vacant Si site near the boundary between Si₂N₂O and a Si(001) substrate, Si side of interface 1, depth 2.3 Å, site with 4 Si neighbors, EF = E_VBM of Si, Si reference by HISS (remark: one site in one model; a nearby site is lower; a lower state of another sort isn't counted; includes a wider rearrangement of the stack; not checked against measurements) -> formation energy (charge +1) 2.49 eV
a Ge dangling bond (backed by three Ge) near the interface of SiO2 on Ge(001), 1.1 Å into the Ge from interface 2, total charge +1, reaction: Ge-H + H in a bond of the channel → bare Ge + H2 by r²SCAN (remark: one path at one site in one model; not checked against measurements) -> forward barrier 0.93 eV
OH-terminated bixbyite Y₂O₃(111) with a bridging OH density of 3.1 nm⁻², surface Y atom (bonded to 5 O, and to Cl of the adsorbate; 1.2 Å below the adsorbate-free surface's top heavy atom) beside reacted MoO2Cl2 (split into ClMoO2 (on O and Y) and Cl (on Y)), surface coverage 0.52 nm⁻² by PBEsol ΔSCF on r2SCAN+rVV10 geometries (remark: its lab check passed, but had no case like this; other products may be lower; less sure for a transition metal in a compound) -> core-level Y 3d5/2 binding-energy shift (relative to the substrate's own line) 0.10 eV
the reaction SiH3N(CH3)2* → N(CH3)2* + SiH3* on Ni/Si-terminated NiSi(111) precovered with 1.7 CH2CHCH2 per nm², 1.16 nm² cell by optB88-vdW//rev-vdW-DF2 (remark: the same calculation in rev-vdW-DF2 missed its lab check on clean surfaces' barriers) -> energy of the transition state relative to the gas-phase reactant -0.71 eV
bare tetragonal SrTiO3(001), TiO2-ended, ordered monolayer of the alcohol C18H38O (R-OH → RO* + H*, R = octadecyl, H* on a surface anion), areal density 3.3 nm⁻², 1-molecule supercell by rev-vdW-DF2 (remark: this kind of calculation missed its lab check; such tilts were far too large) -> tilt of the tails from the surface normal 54 degrees
gas-phase complex formed between WBr₅ and (CH₃)₂NNH₂ before protolysis releases HBr and leaves W(CH₃N(CH₃)NH)Br₄, doublet spin state by ωB97X-D3(BJ) -> entropy at 298 K and 1 bar relative to the separated reactants -200.7 J/(mol K), total Hirshfeld charge on the first reactant's atoms -0.52 e, net spin population on the first reactant's atoms 0.97
wurtzite GaN in P63mc, Pt on Ga's site, charge -1, spin 1, about C3v symmetry, nucleus: Ga with 4 N at 1.91 to 1.97 Å, 3.18 Å from the atom with the most spin, mean of 6 alike by r2SCAN on HSE06 geometries (remark: the isotropic part lacks core polarization; in a test radical the isotropic part was over 25% off the all-electron value) -> isotropic ⁶⁹Ga hyperfine coupling a -15.1 MHz, axial ⁶⁹Ga hyperfine coupling b (A∥ = a + 2b) 0.94 MHz
amorphous In-Zn-O with In:Zn = 1:1, O atom (neighbours Zn at 2.04 Å (which has 5 O), In at 2.11 Å (6 O), In at 2.18 Å (3 O), In at 2.23 Å (6 O); 3.4 Å from the defect) at an O vacancy (charge 0; the missing O was bonded to 2 In and 2 Zn; nearest metals In at 1.4 Å, Zn at 1.7 Å, In at 2.6 Å, Zn at 2.7 Å and Zn at 3.0 Å), broadening = 1 eV, energy calibrated to expt. ZnO peak by r2SCAN with a full core hole (remark: such values missed their lab check; a learned potential made the glass; it may ionize in a larger cell) -> onset of the O K-edge absorption (where the cross-section reaches 0.25 Mb) 531.73 eV, centroid of the O K-edge absorption (over 528 to 548 eV) 538.51 eV, peak energy of the O K-edge absorption (1st of 2 peaks) 533.8 eV, peak energy of the O K-edge absorption (2nd of 2 peaks) 539.1 eV
hydroxylated monoclinic HfO₂ (001) facet with 7.6 μ-OH groups per nm², O atom (in MoO2; bonded to Mo) of the adsorbed product of the step O-H* + O-MoO2Cl* → (O)2MoO2* + HCl (earlier: MoO2Cl2 binds at O-H and loses Cl as HCl), surface coverage 0.95 nm⁻² by r2SCAN ΔSCF on r2SCAN+rVV10 geometries (remark: its lab check passed, but had no case like this; the product may have lower forms) -> core-level O 1s binding energy (from the vacuum level of the adsorbate-free surface, calibrated to one measured line) 535.78 eV, core-level O 1s binding-energy shift (relative to the substrate's own line) 0.48 eV, initial-state part of the O 1s shift (relative to the substrate's own line) 0.74 eV, final-state (screening) part of the O 1s shift (relative to the substrate's own line) -0.26 eV
InN (112̄0) surface, otherwise clean, reaction NH3(g) + CH3* → NH2* + CH4(g) (exchange with a surface group; the molecule's H atom bonds to the surface group's C atom, and the rest of the molecule stays on the surface) at a surface In atom, N-H at a neighbouring site, 1.40 nm² periodic surface cell by RPBE//r2SCAN+rVV10 (remark: not checked against measurements) -> adsorption energy before reaction (negative if bound) -0.86 eV, reaction energy (from the separated reactants to the separated products) 0.01 eV, reaction energy (from the separated reactants to the adsorbed products, before desorption) 0.14 eV, desorption energy of the gaseous product -0.13 eV
an O vacancy near the interface of amorphous Al2O3 on bixbyite In2O3(001), 0.1 Å into the bixbyite In2O3 from interface 2, at a site bonded to 1 Al + 2 In by r²SCAN (remark: one site in one model; one charge is only metastable; the same calculation in HSE06 missed its lab check) -> transition level above valence band of bixbyite In2O3 (+2/+1) 2.20 eV, transition level above valence band of bixbyite In2O3 (+2/0) 2.07 eV, transition level above valence band of bixbyite In2O3 (+1/0) 1.94 eV
Pt(111)/monoclinic HfO₂(010)/Pt(111) stack, O atom (bonded to 3 Hf at 2.03 to 2.16 Å; 0.5 Å from the defect's centre; 3.7 Å into the monoclinic HfO2(010) from the electrode's outer plane) at an O vacancy (4.1 Å into the monoclinic HfO2(010) from the electrode's outer plane) in a stack by r²SCAN (remark: one small model of the interface; atoms move off their sites; the defect has rebonded away from its first site) -> Bader charge of O (ground state) -1.33 e, gain of electrons on the atom with a core hole (in the bands within about 1 eV of the Fermi level) 0.00